| crystal | space group | case | functional | result |
|---|---|---|---|---|
| Pb3Se2Te | P-3m1 | - | DFT-PBEsol | softest optical mode frequency at q = 0 (negative if unstable) 44.71 cm^-1; directionally averaged lattice thermal conductivity κL at 300 K 1.383 W/(m·K); phonon thermal conductivity perpendicular to the c-axis at 300 K 1.333 W/(m·K); lattice contribution to the c-axis thermal conductivity at 300 K 1.482 W/(m·K); average lattice thermal conductivity of the isotopically pure crystal at 300 K 1.387 W/(m·K) |
| L21 Co2FeSi | - | +2.25% biaxial strain in the (001) plane | DFT (LDA) | average volume per atom 10 A^3/atom |